CaRuRhSi2 (I-4m2)
functional: r2SCAN meta-GGA
elastic tensor component C11: 251 GPa
elastic tensor component C12: 102 GPa
elastic tensor component C13: 76.6 GPa
elastic tensor component C33: 173 GPa
elastic tensor component C44: 69.9 GPa
elastic tensor component C66: 123 GPa

HfNb2C3 (P-3m1)
functional: r2SCAN meta-GGA
unscreened Drude plasma energy: 5.36 eV
minimum unscreened plasma energy over polarizations: 4.82 eV
lowest plasmon frequency: 22.53 eV
plasmonic FOM (−Re ε/Im ε) at 633 nm: 0.07
αs (opaque sample): 46 %
daylight transmittance of a 10 nm film: 49 %

aluminium orthovanadate (C2/m)
functional: r2SCAN meta-GGA
mh* (23° from c*): 2.3 m0
b-axis hole mass mh,b: 4.6 m0
effective mass of holes at 23° to the a-axis: 6.8 m0

C14H15ClN2OPd (P-1)
functional: r2SCAN+rVV10
n-type DOS effective mass: 7.4 m0
CB effective density of states at 300 K: 5.1e+20 per cm³
spacing of the two lowest CBs: 0.14 eV
hole mass: 32 m0
valence band DOS mass: 12 m0
effective density of states at the valence band edge at 300 K: 1.1e+21 per cm³

RbMnSeCl6 (P1)
functional: r2SCAN+U+rVV10
electron effective mass at 3° from [110]: 1.8 m0
electron effective mass at 25° from [10−1]: 8.7 m0
electron effective mass at 15° from [1−11]: 27 m0

Sc11Fe4Ga9 (Cmmm)
functional: r2SCAN meta-GGA
iron electric field gradient (Vzz): 2.82 ×10²¹ V/m²
iron electric field gradient (EFG) asymmetry parameter: 0.45

CsSbClF3 (I-42m)
functional: r2SCAN shifted to the HSE06 gap
absorption threshold for vertical transitions at α = 1 μm⁻¹: 4.80 eV
calculated absorption onset energy minus bandgap: 0.04 eV
absorption threshold for vertical transitions at α = 10 μm⁻¹: 4.82 eV
direct-transition absorption coefficient α(589 nm): 0.00 per μm
maximum theoretical PV efficiency for a 0.5-micrometer-thick absorber (direct absorption only): 0.0 %

La2RuCuZn (P21/m)
functional: r2SCAN meta-GGA
real part of the dielectric constant at a wavelength of 633 nm: -3.1
Im(ε) at 633 nm: 26

Ba5Ga2As (I4/mcm)
functional: r2SCAN meta-GGA
average QTAIM atomic volume of Ba: 34.6 Å^3
average QTAIM atomic volume of Ga: 40.7 Å^3
average QTAIM atomic volume of As: 49.9 Å^3

Mg2NbIn4 (I4/mmm)
functional: r2SCAN meta-GGA
worst-axis ρ0λ: 17.8 ×10⁻¹⁶ Ω m²

Mg2(AsO4)F (Cc)
functional: r2SCAN meta-GGA
elastic tensor component C11: 161 GPa
elastic tensor component C12: 64.2 GPa
elastic tensor component C13: 84.5 GPa
elastic tensor component C22: 209 GPa
elastic tensor component C23: 63.3 GPa
elastic tensor component C33: 199 GPa

SmMg2Cu9 (P63/mmc)
functional: r2SCAN meta-GGA
ε2^inter(3 eV): 8.3
ε2^inter(5 eV): 5.9

Y2CuGa5 (I4mm)
functional: r2SCAN meta-GGA
bulk elastic modulus: 67 GPa

Cs2BaOsO6 (Fm-3m)
functional: r2SCAN meta-GGA
Pugh's ratio B/G: 2.19
longitudinal wave speed cL: 4.24 km s⁻¹
speed of sound (transverse waves): 2.26 km s⁻¹
average elastic wave velocity vm: 2.52 km s⁻¹
θD: 285 K
minimum lattice thermal conductivity: 0.70 W m-1 K-1

Ra4CaU3O12 (C2/m)
functional: r2SCAN+U
electron effective mass me* along the a direction: 2.8 m0
out-of-plane (⊥ ab) electron effective mass m*: 29 m0
electron effective mass along the b axis: 29 m0

TlMnNpSe3 (P21/m)
functional: r2SCAN+rVV10 shifted to the HSE06 gap
calculated absorption onset energy minus bandgap: 0.33 eV
absorption threshold for vertical transitions at α = 10 μm⁻¹: 1.91 eV
direct-transition absorption coefficient α(589 nm): 19 per μm
maximum theoretical PV efficiency for a 0.5-micrometer-thick absorber (direct absorption only): 20.8 %